Simulation summary

Compound  Space group  System  Method  Remark  Result  measured
monoclinic F₆Na₃Sc  -  H-for-F substitution (H_F) (site 1 of 3), substituted fraction x = 1/24  SevenNet-0 (machine-learned potential)  -  energy of substitution 5.09 eV  -
CdLi₂O₄Si  Pmn2₁  Bi-for-Si substitution (Bi_Si), substituted fraction x = 1/4  hybrid DFT (HSE06)  doubtful: it includes the strain energy of another functional's geometry  energy of substitution 8.32 eV  -
CoPd2Se4  C2/m  -  SCAN  doubtful: it includes the strain energy of another functional's geometry  E_mix (ref. Pd₃Se₄ and Co₃Se₄, both C2/m) 53.12 meV per atom  -
HHgI  P1  -  r2SCAN+D3(BJ)  doubtful  mh* (harmonic average over directions) 3.207 m_0  -
molybdenum silicide (Mo₂Si)  I4/mcm  neutral Mo vacancy (V_Mo), in the silicon-rich limit, using a cell of 24 atoms  DFT (r2SCAN)  -  ΔEf 1.67 eV  -
FrGaP  Immm  -  r2SCAN+D4+SOC  -  D(E) averaged from about 0.4 eV below to about 0.4 eV above EF 0.200 states/eV per atom  -
ordered Sr₀.₅Ca₀.₅Te₂  P4/nbm  (100)-oriented surface, 13.7 Å thick film  sX-LDA  -  calculated band gap 1.10 eV  -
palladium platinum germanide (PdPtGe)  P4/nmm  neutral O interstitial (Oᵢ), 24-atom simulation cell  DFT (r2SCAN)  -  D(E) averaged from about 0.4 eV below to about 0.4 eV above EF 0.209 states/eV per atom  -
niobium silicide (Nb₃Si₂)  P4/mbm  Li-for-Si substitution (Li_Si), 6.25% Li doping  hybrid DFT (HSE06)  -  D(E) averaged from about 0.4 eV below to about 0.4 eV above EF 0.404 states/eV per atom  -
PtNi5  P4/mmm  (110) surface, 10.9 Å film  hybrid DFT (HSE06)  doubtful: it includes the strain energy of another functional's geometry  E_surf 1.25 J m⁻²  -
intermetallic Au₂Al  -  slab model of the (110) surface, thickness: approx. 10 Å  HSE12s  -  D(E) averaged from about 0.2 eV below to about 0.2 eV above EF 0.207 states/eV per atom  -
4H(a)-Se₂Ta  -  -  r2SCAN+D3(BJ)  -  unit-cell edge length a 3.449 Å; c lattice constant 25.70 Å  a = 3.43, c = 25.55 Å (4H(a))